* SrAgSn3 [Cmcm, no. 63]: r2SCAN absorption of a small sphere in water (400 to 700 nm) 14 μm²/μm³, absorption of a small sphere in water (700 to 1350 nm) 4.5 μm²/μm³
* Ba2Ag7In [P-4m2]: r2SCAN absorption of a small sphere in water (400 to 700 nm) 32 μm²/μm³, absorption of a small sphere in water (700 to 1350 nm) 4.4 μm²/μm³
* La2Ru5B4 [Fmmm]: r2SCAN absorption of a small sphere in water (400 to 700 nm) 14 μm²/μm³, absorption of a small sphere in water (700 to 1350 nm) 7.0 μm²/μm³
* TiTa2C3 [Immm, no. 71]: r2SCAN absorption of a small sphere in water (400 to 700 nm) 18 μm²/μm³, absorption of a small sphere in water (700 to 1350 nm) 8.7 μm²/μm³
* Mg17Ga12 [I-43m, no. 217]: r2SCAN absorption of a small sphere in water (400 to 700 nm) 5.7 μm²/μm³, absorption of a small sphere in water (700 to 1350 nm) 1.7 μm²/μm³
* Cu7AgAu4 [C2/m]: r2SCAN absorption of a small sphere in water (400 to 700 nm) 25 μm²/μm³, absorption of a small sphere in water (700 to 1350 nm) 2.5 μm²/μm³
* Sc6RuRh [I4/mmm]: r2SCAN absorption of a small sphere in water (400 to 700 nm) 18 μm²/μm³, absorption of a small sphere in water (700 to 1350 nm) 7.5 μm²/μm³
* Ag3ZnAl2 [Pmmn, no. 59]: r2SCAN absorption of a small sphere in water (400 to 700 nm) 11 μm²/μm³, absorption of a small sphere in water (700 to 1350 nm) 4.1 μm²/μm³
* Ta4Mo5 [I4/mmm]: r2SCAN absorption of a small sphere in water (400 to 700 nm) 11 μm²/μm³, absorption of a small sphere in water (700 to 1350 nm) 3.9 μm²/μm³
* Ti2IrPdCu2Ga2 [P-4m2, no. 115]: r2SCAN absorption of a small sphere in water (400 to 700 nm) 12 μm²/μm³, absorption of a small sphere in water (700 to 1350 nm) 3.8 μm²/μm³
* YbPdZn [Pnma, no. 62]: r2SCAN absorption of a small sphere in water (400 to 700 nm) 23 μm²/μm³, absorption of a small sphere in water (700 to 1350 nm) 4.8 μm²/μm³
* La5TeS4 [Immm]: r²SCAN+rVV10 absorption of a small sphere in water (400 to 700 nm) 38 μm²/μm³, absorption of a small sphere in water (700 to 1350 nm) 15 μm²/μm³